gaseous ReMe4, name: tetramethylrhenium
functional: PBE0-D3(BJ)//ωB97X-D3(BJ)
vertical ionisation energy (VIE): 6.16 eV

InGaZnO4 in the amorphous phase, O atom (of a hydroxyl; neighbours Ga at 1.89 Å (which has 5 O), In at 2.08 Å (5 O); H at 1.013 Å; 1.01 Å from the defect) at interstitial H (charge +1; as a hydroxyl; nearest metals Ga at 2.5 Å, In at 2.6 Å, In at 2.7 Å, In at 2.9 Å and Ga at 2.9 Å)
functional: r2SCAN with a full core hole
remark: such values missed their lab check; a learned potential made the glass; includes a lasting rearrangement of the glass
E_onset(with defect) − E_onset(without defect) for the same atom's O K-edge absorption: 1.45 eV
O K-edge XAS spectral centroid relative to that of the same atom in the absence of the defect: 1.23 eV

Mo_1 on Pd(100)
functional: r2SCAN+rVV10
remark: this method missed its lab check on barriers; the adatom is metastable, as it's lower once it enters or rearranges the surface; functionals disagree on its spin; the slab's magnetism may be an artefact
activation energy for adatom hopping along the easiest direction: 1.423 eV
surface exchange barrier: 0.172 eV

dissociative ionization of gaseous Cd(OH)2 to Cd(OH)⁺ + OH + 2e⁻ by electron impact
functional: r2SCAN-D4//ωB97X-D3(BJ)
remark: not checked against measurements
thermodynamic energy threshold E_thr at 0 K: 11.83 eV

monoclinic hafnium oxide, Ru dopant on a Hf site (Ru_Hf), spin state with total moment 0 μB for defect charge -2 and 1 μB for defect charge -3
functional: HISS
remark: a lower electronic state was found; one charge is never the lowest (negative U); such values missed their lab check
E_opt (vertical), electron photoionization to the conduction band from charge -3: 3.16 eV

gas-phase dissociative ionization e⁻ + AlMe(iBu) → AlMe + iBu⁺ (rearranged) + 2 e⁻
functional: CCSD(T)//ωB97X-D3(BJ)
remark: not checked against measurements
thermodynamic energy threshold E_thr at 0 K: 8.25 eV

bare, unpassivated (001) surface of the C54 polymorph of TiSi2, surface Si atom (bonded to 2 Si and 5 Ti; 2.2 Å below the surface's top heavy atom; one of 16 alike)
functional: PBEsol ΔSCF on r2SCAN+rVV10 geometries
remark: its lab check passed, but had no case like this; the thin slab distorts; the surface is metastable, as it has a lower form
Si 2p3/2 core-level binding energy (CLBE, Fermi-level reference, aligned to one measured peak): 99.29 eV
silicon 2p3/2 core-electron binding energy shift (ΔCEBE) from the same level in the substrate: 0.13 eV

restructured amorphous Si3N4 surface bearing NH2 and NH following uptake of 5.2 HF per nm², removal of one surface atom as NH3(g), 1.16 nm² slab cell
functional: rev-vdW-DF2//r2SCAN+rVV10
remark: not checked against measurements; a rebuilt layer, which a real surface needn't reach; an upper bound; one patch of a glass that a learned potential made
E_rem, lowest value among the sites found, any ligands sourced from the surface: 0.45 eV